First-principles data

wurtzite BeTe in P63mc
functional: GFN1-xTB (tight binding)
shear modulus (VRH average): 59.07 GPa
Hill Young's modulus EH: 144.9 GPa
elastic constant C11: 172.7 GPa
elastic constant C12: 53.39 GPa
elastic constant C13: 35.19 GPa
elastic constant C33: 201.5 GPa

trigonal TiCrHfN3 in P3m1
functional: MACE-MPA-0 (machine-learned potential)
remark: not the ground state
shear modulus (VRH average): 115.8 GPa
Hill Young's modulus EH: 300.2 GPa
elastic constant C11: 396.8 GPa
elastic constant C12: 167.8 GPa
elastic constant C13: 166.3 GPa
elastic constant C33: 415.1 GPa

orthorhombic TiSiO4 in Fmmm
functional: rigid-ion Morse (force field)
shear modulus (VRH average): 23.16 GPa
Hill Young's modulus EH: 64.44 GPa
polycrystalline Poisson's ratio ν (Hill average): 0.391
isotropic aggregate VP: 8.327 km/s
isotropic aggregate VS: 3.524 km/s
Debye temperature derived from elastic moduli: 431.6 K

BaPbSn2O6 in P4/mmm
functional: SevenNet-l3i5 (machine-learned potential)
shear modulus (VRH average): 83.78 GPa
Hill Young's modulus EH: 209.7 GPa
elastic constant C11: 255.9 GPa
elastic constant C12: 84.64 GPa
elastic constant C13: 80.18 GPa
elastic constant C33: 262.5 GPa

wurtzite CdTe
functional: PBEsol
shear modulus (VRH average): 13.80 GPa
Hill Young's modulus EH: 37.30 GPa
elastic constant C11: 61.07 GPa
elastic constant C12: 35.04 GPa
elastic constant C13: 28.22 GPa
expt.: CdTe (F-43m): shear modulus = 14.2 GPa; CdTe (zincblende, F-43m): Young's modulus = 37 GPa

rhombohedral TiHfInCuO6 in R3
functional: SevenNet-l3i5 (machine-learned potential)
shear modulus (VRH average): 45.91 GPa
Hill Young's modulus EH: 123.0 GPa
elastic constant C11: 250.1 GPa
elastic constant C12: 139.0 GPa
elastic constant C13: 77.17 GPa
elastic constant C33: 141.0 GPa

trigonal PdRb2C2 in P-3m1
functional: LDA
shear modulus (VRH average): 16.23 GPa
Hill Young's modulus EH: 42.96 GPa
elastic constant C11: 41.13 GPa
elastic constant C12: 22.20 GPa
elastic constant C13: 12.28 GPa

monoclinic Ti2HfPb3O9 in Cm
functional: SevenNet-l3i5+D3(BJ) (machine-learned potential)
shear modulus (VRH average): 46.94 GPa
Hill Young's modulus EH: 122.4 GPa
polycrystalline Poisson's ratio ν (Hill average): 0.303
isotropic aggregate VP: 4.373 km/s
isotropic aggregate VS: 2.323 km/s
Debye temperature derived from elastic moduli: 326.8 K